DFT results

| crystal | case | theory | remark | result |
|---|---|---|---|---|
| post-reaction complex for the gas-phase ligand metathesis WOF₄ + AlCl₃ → WOClF₃ + AlCl₂F | in the singlet electronic state | ωB97X-D3(BJ) (ωB97X-V for some structures) | - | S_rel (298 K, 1 bar, separated reactants as zero) -169.6 J/(mol K) |
| pristine RuAl(110) | Si atom (bonded to 3 C and Cl) of intact adsorbed SiMe3Cl, adsorbed at an areal density of 1.00/nm² | r2SCAN ΔSCF on r2SCAN+rVV10 geometries | not checked against measurements; at best metastable, as a reacted form is lower; the hole is probably overscreened in this small cell | Si 2p3/2 core-level shift relative to Si bonded to 3 C and Cl in gas-phase SiMe3Cl (adsorbate-free surface's work function added) -0.70 eV; final-state (screening) part of the Si 2p3/2 shift (relative to Si bonded to 3 C and Cl in gaseous SiMe3Cl, after adding the adsorbate-free surface's work function) -1.89 eV |
| clean Ru(0001) | reaction Ru(tmm)(CO)3 → Ru(tmm)(CO)2* + CO* (Ru(tmm)(CO)3 = tricarbonyl(trimethylenemethane)ruthenium) at a full inhibitor layer of hexanethiol (bound by HexSH → C6H13S* + ½ H2; 5.7 per nm²), less one molecule per cell,, 10 Pa gas pressure, 1.57 nm² cell | transition-state theory on optB88-vdW//r2SCAN+rVV10 | not checked against measurements; from a constrained structure, not a true saddle; the inhibitors move aside, over an unknown barrier; the top may be a constrained point on the way into the layer; with estimated vibrations | log10 of the net rate per site in s⁻¹ at 150 °C, ignoring competing reactions -8.3; log10 of the net rate per site in s⁻¹ at 250 °C, ignoring competing reactions -7.1; log10 of the net rate per site in s⁻¹ at 350 °C, ignoring competing reactions -8.0 |
| gas-phase dissociative electron attachment e⁻ + InCl(NMe3) → In(NMe3) + Cl⁻ | - | r2SCAN-D4//ωB97X-D3(BJ) | not checked against measurements | thermodynamic threshold energy at 0 K 1.04 eV |